Computed values

Within ωB97X-D3(BJ), gaseous PbCl2⁻ (doublet, anion of: lead dichloride) is found to have a Pb–Cl distance (center to ligand) of 2.582 Å and a ∠Cl–Pb–Cl of 100 °.
Within ωB97X-D3(BJ), gaseous PbCl3 (name: lead trichloride) is found to have a Pb–Cl distance (center to ligand) of 2.418 Å, a min ∠Cl-Pb-Cl of 108 ° and a largest ∠Cl–Pb–Cl of 109 °.